* alpha-cristobalite SiO2 (101) surface carrying 4.9 × 10¹⁴ single silanols/cm², band of the Si-O stretch of OH bonded to Si (mixed with the motion of the slab's own bonds; one mode per cell) at the reacting site before the step O-HfCl3* + MeOH → O-HfCl2(OMe)* + HCl (earlier: HfCl4 binds at O-H and loses Cl as HCl), in-plane cell area of 1.6 nm²: r2SCAN+rVV10 mean length of the stretching bonds 1.619 Å, Cartesian force constant between the bond's two atoms (along the bond) 27.7 eV/Å², share of the named motion in the band 64 %